Computed values

compound  space group  case  method  remark  result
orthorhombic VPd4Au3  Fmmm, orthorhombic  (001) in-plane biaxial strain of -3%  PET-OMat-S (machine-learned potential)  -  energy relative to the unstrained cell 15.06 meV/atom; mean in-plane stress, positive in tension -5.566 GPa
orthorhombic SrAg2SnS4  I222, orthorhombic  ε_[010] = -0.8%, uniaxial  PET-OMAD-S+D3(BJ) (machine-learned potential)  -  energy relative to the unstrained cell 0.162 meV/atom; uniaxial stress, positive in tension -0.301 GPa
rhombohedral AcCd2BiO6  R3, rhombohedral  (0001) in-plane biaxial strain of -2.4%  DFT-PBEsol  -  energy relative to the unstrained cell 11.68 meV/atom; mean in-plane stress, positive in tension -5.016 GPa
tetragonal SiGe7  P-4m2, tetragonal  +3% [001] uniaxial strain, lateral dimensions fixed  GFN1-xTB (tight binding)  -  energy relative to the unstrained cell 6.435 meV/atom; uniaxial stress, positive in tension 2.845 GPa
ordered chalcopyrite ZnSnP2  -  (110) in-plane biaxial strain of +3%  SG4  -  energy relative to the unstrained cell 17.93 meV/atom; mean in-plane stress, positive in tension 4.261 GPa
rhombohedral GeSb2S4  R3m, rhombohedral  (0001) plane strained biaxially by +1.6%, remaining dimensions unchanged  rev-vdW-DF2  -  energy relative to the unstrained cell 3.984 meV/atom; mean in-plane stress, positive in tension 1.818 GPa
rhombohedral Mg2HfBiO6  R3, rhombohedral  (0001) plane strained biaxially by +2.4%, remaining dimensions unchanged  PET-MAD-S 1.6 (machine-learned potential)  -  energy relative to the unstrained cell 15.20 meV/atom; mean in-plane stress, positive in tension 8.194 GPa
monoclinic TiZn2Al5  C2/m, monoclinic  (010) in-plane biaxial strain of +2%  MACE-MPA-0 (machine-learned potential)  doubtful  energy relative to the unstrained cell 4.675 meV/atom; mean in-plane stress, positive in tension 2.332 GPa